| Crystal | Space group | Method | Remark | Result |
|---|---|---|---|---|
| thallium hexachloroplatinate (100) on an Ag₂SiS₃ (001) substrate | - | r2SCAN+rVV10 | - | work per unit area to separate the interface into two free surfaces 0.419 J/m2; shortest interatomic distance across the interface 2.74 Å; interfacial dipole energy -0.500 eV |
| potassium arsenide (101̄0)/thallium hexachloroplatinate (111) heterointerface | - | r2SCAN+rVV10 with HSE06 band edges | - | valence band offset Ev(K₃As) − Ev(Tl₂PtCl₆) 1.73 eV; conduction band offset Ec(K₃As) − Ec(Tl₂PtCl₆) -0.0981 eV |
| Zr₂InN (0001) on a titanium disilicide (001) (Cmcm) substrate | - | r2SCAN+rVV10 | - | work per unit area to separate the interface into two free surfaces 4.12 J/m2; shortest interatomic distance across the interface 2.65 Å; contact potential difference Φ(Zr₂InN) − Φ(TiSi₂) 0.00201 eV |
| rhombohedral lanthanum aluminate (0001) on a NaRhO₂ (0001) substrate | - | r2SCAN+rVV10 | - | work per unit area to separate the interface into two free surfaces 1.41 J/m2; shortest interatomic distance across the interface 2.27 Å; interfacial dipole energy 1.96 eV |
| aluminum nitride (112̄0)/palladium tetrafluoride (100) heterointerface | - | r2SCAN+rVV10 with HSE06 band edges | - | valence band offset Ev(AlN) − Ev(PdF₄) 0.349 eV; conduction band offset Ec(AlN) − Ec(PdF₄) 3.04 eV |
| palladium on hafnium oxide | - | r2SCAN with HSE06 band edges | a learned potential made the glass; doubtful | hole barrier height 2.93 eV |
| bismuth stannate (110) on a copper gallium sulfide (110) substrate | - | r2SCAN+rVV10 | - | work per unit area to separate the interface into two free surfaces 0.687 J/m2; shortest interatomic distance across the interface 1.86 Å; interfacial dipole energy -0.896 eV |
| tantalum (100) contact to silver thiophosphate (110) | - | r2SCAN+rVV10 with HSE06 band edges | this method failed a lab check: a barrier's change between two metals on one substrate | electron barrier height 1.24 eV; hole barrier height 1.06 eV |
| Fd-3m Ca2Ta2O7(110) on P42/nmc ZrO2(100), fit 2 | - | r2SCAN+rVV10 | - | work per unit area to separate the interface into two free surfaces 1.54 J/m2; shortest interatomic distance across the interface 1.96 Å; interfacial dipole energy 0.281 eV |
| P3121 Te(10-10) on C2/m Ga2O3(100) | - | r2SCAN+rVV10 | - | work per unit area to separate the interface into two free surfaces 0.322 J/m2; shortest interatomic distance across the interface 3.13 Å; interfacial dipole energy 0.125 eV |
| aluminum arsenide (110) on a xenon tetrafluoride (102̄) substrate | - | r2SCAN+rVV10 | - | work per unit area to separate the interface into two free surfaces 6.50 J/m2; shortest interatomic distance across the interface 1.62 Å; interfacial dipole energy -3.95 eV |
| MoSeTe/PtTeS vdW heterojunction | - | HSE06 with r2SCAN's spin-orbit shift | unreliable, as it has next to no gap | theoretical band gap Eg of PtTeS 1.23 eV; theoretical band gap Eg of MoSeTe 1.59 eV |
| I41/a CaZnF4(001) on Fm-3m MnSe(100) | - | r2SCAN+rVV10 with HSE06 band edges | - | valence band offset Ev(CaZnF₄) − Ev(MnSe) -5.21 eV; conduction band offset Ec(CaZnF₄) − Ec(MnSe) 0.414 eV |
| orthorhombic perovskite yttrium scandate | - | r2SCAN | - | volume 12.2 Å3/atom |
| platinum (100) on a MgSe₂ (100) substrate | - | r2SCAN+rVV10 | this method failed a lab check: work of separation | work per unit area to separate the interface into two free surfaces 2.22 J/m2 |
| Pm-3m BaNbO3(100) on Im-3m W(100) | - | r2SCAN+rVV10 | - | work per unit area to separate the interface into two free surfaces 3.18 J/m2; shortest interatomic distance across the interface 2.12 Å; contact potential difference Φ(BaNbO₃) − Φ(W) -2.21 eV |
| scandium telluride (ScTe₄) | P4/mcc | r2SCAN+rVV10 | - | compression modulus 30 GPa |
| Ti₅Si₄ (100) on a platinum diselenide (0001) substrate | - | r2SCAN+rVV10 | - | work per unit area to separate the interface into two free surfaces 1.68 J/m2; shortest interatomic distance across the interface 2.31 Å; contact potential difference Φ(Ti₅Si₄) − Φ(PtSe₂) -1.05 eV |
| SrMg (110) on a zinc telluride (110) substrate | - | r2SCAN+rVV10 | - | shortest interatomic distance across the interface 2.89 Å; interfacial dipole energy -1.47 eV |
| IrGe (011) on a lead selenide (110) substrate | - | r2SCAN+rVV10 | this method failed a lab check: work of separation | work per unit area to separate the interface into two free surfaces 1.05 J/m2 |
| lanthanum monotelluride (100) on a boron phosphide (110) substrate, fit 2 | - | r2SCAN+rVV10 | - | shortest interatomic distance across the interface 2.78 Å; interfacial dipole energy -2.23 eV |
| iridium (111) contact to monolayer antimony telluride | - | r2SCAN+rVV10 | - | unrelaxed work of adhesion 1.87 J/m2; interface distance d 2.29 Å; WF of the contact 5.56 eV; ΔE_vac on adding the sheet -1.05 eV |
| rubidium auride (110) on a tin dioxide (100) substrate | - | r2SCAN+rVV10 | - | work per unit area to separate the interface into two free surfaces 0.943 J/m2; shortest interatomic distance across the interface 2.78 Å; interfacial dipole energy -3.26 eV |
| ZrSi2 on AlAs(110) | - | r2SCAN | - | areal energy density of the interface 0.899 J/m2 |
| GaAs0.4375Sb0.5625/In0.1875Ga0.8125As0.5Sb0.5 on InP(001) | - | HSE06 with spin–orbit coupling | - | conduction band offset Ec(In₀.₁₈₇₅Ga₀.₈₁₂₅As₀.₅Sb₀.₅) − Ec(GaAs₀.₄₃₇₅Sb₀.₅₆₂₅) -0.111 eV; valence band offset Ev(GaAs₀.₄₃₇₅Sb₀.₅₆₂₅) − Ev(In₀.₁₈₇₅Ga₀.₈₁₂₅As₀.₅Sb₀.₅) 0.00795 eV; theoretical band gap Eg of GaAs₀.₄₃₇₅Sb₀.₅₆₂₅ 0.693 eV; theoretical band gap Eg of In₀.₁₈₇₅Ga₀.₈₁₂₅As₀.₅Sb₀.₅ 0.589 eV |
| interface of Al₀.₉₃₇₅Ga₀.₀₆₂₅As₀.₃₇₅Sb₀.₆₂₅ with In₀.₇₅Ga₀.₂₅As₀.₈₇₅Sb₀.₁₂₅, pseudomorphic on In₀.₇₅Al₀.₂₅As(001) | - | HSE06 with spin–orbit coupling | - | conduction band offset Ec(In₀.₇₅Ga₀.₂₅As₀.₈₇₅Sb₀.₁₂₅) − Ec(Al₀.₉₃₇₅Ga₀.₀₆₂₅As₀.₃₇₅Sb₀.₆₂₅) -1.10 eV; valence band offset Ev(Al₀.₉₃₇₅Ga₀.₀₆₂₅As₀.₃₇₅Sb₀.₆₂₅) − Ev(In₀.₇₅Ga₀.₂₅As₀.₈₇₅Sb₀.₁₂₅) -0.118 eV; theoretical band gap Eg of Al₀.₉₃₇₅Ga₀.₀₆₂₅As₀.₃₇₅Sb₀.₆₂₅ 1.47 eV; theoretical band gap Eg of In₀.₇₅Ga₀.₂₅As₀.₈₇₅Sb₀.₁₂₅ 0.254 eV |
| titanium carbide (100) on a CaMg₂As₂ (0001) substrate, fit 2 | - | r2SCAN+rVV10 | - | shortest interatomic distance across the interface 2.01 Å; interfacial dipole energy 1.42 eV |
| MgNi2Sn | Fm-3m | r2SCAN | - | ρ 7.58 g/cc; formation energy ΔEcp relative to the most competing phases 14 meV/atom; cohesive energy per atom 3.80 eV/atom; DOS(EF) 0.48 per eV per atom |
| Ta₅B₆ (111) contact to SrAgP (101̄0) | - | r2SCAN+rVV10 with HSE06 band edges | this method failed a lab check: a barrier's change between two metals on one substrate | electron barrier height 0.863 eV; hole barrier height 0.0798 eV |
| silver copper sulfide (010) on a SrTiN₂ (001) substrate | - | r2SCAN+rVV10 | - | work per unit area to separate the interface into two free surfaces 0.482 J/m2; shortest interatomic distance across the interface 3.14 Å; interfacial dipole energy 1.92 eV |
| Ni(111) on LaOBr(001) (matlockite structure) | - | r2SCAN+rVV10 with HSE06 band edges | - | electron barrier height 1.35 eV |
| magnesium (0001) on a magnesium stannide (111) substrate | - | r2SCAN+rVV10 | - | shortest interatomic distance across the interface 2.98 Å; interfacial dipole energy 0.538 eV |